When AuAsSe (space group Pca21, orthorhombic) is calculated with r²SCAN + SOC (remark: The undoped crystal's own electrons and holes change the coefficient by 10 μV/K or more up to 10¹⁹ per cm³ at 600 K and up to 10¹⁹ at 900 K, and the second set's often at heavier doping and lower temperature too. Those values, of which some even have their sign reversed, hang on the gap, and on giving electrons and holes the same relaxation time. r2SCAN usually makes a gap too narrow. HSE06 gives these bands a gap of 0.71 eV), the intrinsic carrier concentration n_i at T = 300 K is 3.8e+15 per cm³, the intrinsic carrier concentration n_i at T = 600 K is 9.1e+17 per cm³ and the intrinsic carrier concentration n_i at T = 900 K is 7.7e+18 per cm³.
When SnHgCu2Te2S2 (space group C2, monoclinic) is calculated with r²SCAN + SOC (remark: The undoped crystal's own electrons and holes change the coefficient by 10 μV/K or more up to 10¹⁹ per cm³ at 300 K, up to 10²⁰ at 600 K and up to 10²⁰ at 900 K, and the second set's often at heavier doping and lower temperature too. Those values, of which some even have their sign reversed, hang on the gap, and on giving electrons and holes the same relaxation time. r2SCAN usually makes a gap too narrow. HSE06 gives these bands a gap of 0.51 eV), the intrinsic carrier concentration n_i at T = 300 K is 1.1e+18 per cm³, the intrinsic carrier concentration n_i at T = 600 K is 7.8e+18 per cm³ and the intrinsic carrier concentration n_i at T = 900 K is 2.6e+19 per cm³.
When BaGaAsO (space group P63mc) is calculated with HSE06 + SOC, the intrinsic carrier concentration n_i at T = 900 K is 1.2e+15 per cm³.
We ran r²SCAN + SOC on Ag3RhP2O8 (space group C2/m, monoclinic) and found that its intrinsic carrier concentration n_i at T = 900 K is 2.1e+16 per cm³.